Computed values

formula	symmetry	method	result
SrCaAg2	P4/mmm	r2SCAN meta-GGA	absorptive part of the interband relative permittivity at 3 eV 5.2; absorptive part of the interband relative permittivity at 5 eV 3.2
La6MgTe8	Fm-3m	r2SCAN+rVV10	unscreened free-electron (Drude) plasma energy 3.48 eV; lowest plasmon energy 12.27 eV; absorptance averaged over the solar spectrum in the opaque limit 69 %; luminous transmittance T_lum for a 10 nm thin film 79 %; average interband ε₂ between 800 and 2500 nm 2.0
MgIr5Zn6	Immm	r2SCAN meta-GGA	width of the photon-energy range with hyperbolic dispersion 0.00 eV; average interband ε₂ between 800 and 2500 nm 32
Ba2Sr4Sb3F2	I4/mmm	r2SCAN+rVV10	real part of the relative permittivity at 633 nm 8.1; imaginary permittivity ε″ at 633 nm 1.9
ordered YSb0.25As0.75	Cmmm	r2SCAN+rVV10	formation energy per atom -1.7 eV atom⁻¹
Sr3Au6Sn2Si	P-3m1	r2SCAN meta-GGA	CIE 1976 lightness 75; CIELAB red-green coordinate a* 5; CIE b* -7; CIELAB chroma C* 8
SrGeI4	C2/m	r2SCAN+rVV10	hole density-of-states effective mass 3.4 m_0; hole effective density of states (Nv) at room temperature 1.6e+20 per cm³; ΔE(VB1–VB2) 0.52 eV
TiTa(PO4)3	R3c	r2SCAN meta-GGA	Bader volume averaged over Ti sites 6.7 Å3; Bader volume averaged over Ta sites 8.9 Å3; Bader volume averaged over P sites 2.8 Å3; Bader volume averaged over O sites 16.3 Å3
Li2FeO3	C2/m	r2SCAN+U	electron density-of-states effective mass 6.5 m_0; effective density of states in the conduction band at room temperature 4.1e+20 per cm³; CB1–CB2 separation within the CBM spin channel 0.16 eV; hole effective mass m_p* 4.2 m_0; hole density-of-states effective mass 12 m_0; hole effective density of states (Nv) at room temperature 1.1e+21 per cm³
V5Mo7	C2/m	r2SCAN meta-GGA	Bader volume averaged over V sites 11.4 Å3; Bader volume averaged over Mo sites 16.8 Å3
CsScCl3	P63/mmc	r2SCAN+rVV10	absorptive part of the interband relative permittivity at 3 eV 0.21; absorptive part of the interband relative permittivity at 5 eV 0.28
LiAgS4O14	P-1	r2SCAN meta-GGA	calculated minimum direct energy gap 1.42 eV
VCo2Pt3	Cmmm	r2SCAN meta-GGA	Bader volume averaged over V sites 9.1 Å3; Bader volume averaged over Co sites 10.4 Å3; Bader volume averaged over Pt sites 17.4 Å3
LuCmV2O8	I-4m2	r2SCAN meta-GGA	nearest-neighbour V–O distance 1.71 Å; nearest-neighbour Lu–O distance 2.29 Å; d_NN(Cm–O) 2.34 Å
Sr2HgNpS5	Cmc21	r2SCAN+rVV10	calculated energy gap 0.9 eV
K2Pa2PuSe6	C2/m	r2SCAN+rVV10	⟨q_Bader⟩(K) 0.81 e; ⟨q_Bader⟩(Pa) 2.06 e; ⟨q_Bader⟩(Pu) 1.59 e; ⟨q_Bader⟩(Se) -1.22 e
ordered LaSb0.5As0.25P0.25	P2/m	r2SCAN+rVV10	normalized first moment of the occupied Sb 5p projected density of states about E_F -1.48 eV; As 4s orbital occupancy per atom 1.5; normalized first moment of the occupied As 4s projected density of states about E_F -9.82 eV; As 4p orbital occupancy per atom 3.9; normalized first moment of the occupied As 4p projected density of states about E_F -1.85 eV; P 3p orbital occupancy per atom 4.0
HfTaVO6	P42nm	r2SCAN+U shifted to the HSE06 gap	ordinary-ray index of refraction at a wavelength of 589 nm 2.15; real part of the refractive index for E ∥ c at 589 nm 2.24
NaY2SbO6	R3	r2SCAN meta-GGA	electron density-of-states effective mass 0.55 m_0; effective density of states in the conduction band at room temperature 1e+19 per cm³; energy distance from the lowest conduction band to the next 2.35 eV; hole effective mass m_p* 10 m_0; hole density-of-states effective mass 24 m_0; hole effective density of states (Nv) at room temperature 2.9e+21 per cm³
TaCl4F	I-4	r2SCAN+rVV10	electron eff. mass (ab plane) 2.7 m_0; electron effective mass m_e* along the c direction 42 m_0
LaYMo2Si2C	Cm	r2SCAN meta-GGA	ħω_p 1.79 eV; root mean square (RMS) electron velocity on the Fermi surface 3.27 ×10⁵ m/s; electrical resistivity times electron MFP 58.6 ×10⁻¹⁶ Ω m²; minimum plasma frequency 1.41 eV; plasma frequency along the direction where it is highest 2.09 eV; electrical resistivity times electron mean free path (ρ·λ) for transport along the best axis 43.4 ×10⁻¹⁶ Ω m²
Ac3Al2VO9	P-3m1	HSE06 hybrid DFT	calculated minimum direct energy gap 3.01 eV; calculated SOC-corrected band gap 2.90 eV
TiFe4P2	P42/mnm	r2SCAN meta-GGA	Ti 3d PDOS at E_F (states/eV/Ti atom) 0.86; Fe 3d PDOS at E_F (states/eV/Fe atom) 0.75; P 3p PDOS at E_F (states/eV/P atom) 0.16
cadmium diphosphate	P-1	r2SCAN meta-GGA	Cd 4d orbital occupancy per atom 10; VBM-referenced center of mass of the occupied Cd 4d partial DOS -6.04 eV; P 3p orbital occupancy per atom 1.1; VBM-referenced center of mass of the occupied P 3p partial DOS -5.29 eV; O 2p orbital occupancy per atom 5.1; VBM-referenced center of mass of the occupied O 2p partial DOS -2.98 eV